{"compound": "Y2S2Se", "space_group": "Immm", "method": "PET-OMAD-S (machine-learned potential)", "remark": "without LO-TO splitting", "highest optical phonon frequency at Γ [cm-1]": 301}